Calculated properties

compound; space group; method; mean Bader effective charge QB of Ti [e]; mean Bader effective charge QB of W [e]; mean Bader effective charge QB of Mn [e]
TiWMn2; #123; r2SCAN meta-GGA; 1.30; -0.20; -0.55